First-principles data

| Compound | Case | Functional | Remark | Result |
|---|---|---|---|---|
| Al/Co-terminated CoAl(110) with an adlayer of N atoms | lateral cell area: 0.91 nm² | optB88-vdW//rev-vdW-DF2 | not checked against measurements | integral formation energy per adsorbate at 1.1 nm⁻², referred to gaseous N<sub>2</sub> -0.76 eV |
| CH<sub>3</sub>C adsorbed on Ru(0001) | lateral cell area: 1.02 nm² | optB88-vdW//rev-vdW-DF2 | - | average formation energy per adsorbate at a coverage of 1.0 nm⁻², relative to gas-phase CH<sub>4</sub> and H<sub>2</sub> 0.83 eV; average formation energy per adsorbate at a coverage of 2.9 nm⁻², relative to gas-phase CH<sub>4</sub> and H<sub>2</sub> 0.87 eV; average formation energy per adsorbate at a coverage of 3.9 nm⁻², relative to gas-phase CH<sub>4</sub> and H<sub>2</sub> 0.89 eV; average formation energy per adsorbate at a coverage of 5.9 nm⁻², relative to gas-phase CH<sub>4</sub> and H<sub>2</sub> 0.95 eV; average formation energy per adsorbate at a coverage of 6.9 nm⁻², relative to gas-phase CH<sub>4</sub> and H<sub>2</sub> 0.97 eV; average formation energy per adsorbate at a coverage of 7.9 nm⁻², relative to gas-phase CH<sub>4</sub> and H<sub>2</sub> 1.00 eV |